Compound & Symmetry & Case & Functional & Remark & Result \\
\hline
IrPdGe & P4/nmm & - & SevenNet-0 (machine-learned potential) & - & minimum optical phonon frequency ω_min at the Γ point (imaginary modes negative) 50.00 cm^-1 \\
CoAg₃Cu₂ & P4mm & - & PET-OMat-S (machine-learned potential) & - & minimum optical phonon frequency ω_min at the Γ point (imaginary modes negative) 64.55 cm^-1 \\
ordered Cd₂PbS₂.₅Te₀.₅ & P3m1 & - & PET-MAD-S 1.6+D3(BJ) (machine-learned potential) & - & minimum optical phonon frequency ω_min at the Γ point (imaginary modes negative) -25.11 cm^-1 \\
α-LiAlO₂ & R3̄m & - & DFT (PBE) & - & minimum optical phonon frequency ω_min at the Γ point (imaginary modes negative) 235.8 cm^-1 \\
ZrS₂ & - & 2D sheet, +0.75% uniaxial strain along a shortest lattice vector & DFT-LDA & - & minimum optical phonon frequency ω_min at the Γ point (imaginary modes negative) 164.4 cm^-1 \\
half-Heusler TiCoSb & F-43m & +2.4% uniaxial strain along [110], other dimensions held & DFT (PBEsol) & - & minimum optical phonon frequency ω_min at the Γ point (imaginary modes negative) 223.6 cm^-1; ε_∞ (isotropic average) 20.20; long-wavelength index of refraction (isotropic average) 4.495 \\
ordered SbTe₀.₅Se₀.₅ & P3m1 & - & SevenNet-0+D3(BJ) (machine-learned potential) & - & minimum optical phonon frequency ω_min at the Γ point (imaginary modes negative) 17.48 cm^-1 \\
W₂CuNiAl₈ & P4/mmm & - & EAM (force field) & doubtful: it relaxed to a cell whose proportions differ from the given one's by over 8% & minimum optical phonon frequency ω_min at the Γ point (imaginary modes negative) -100.5 cm^-1 \\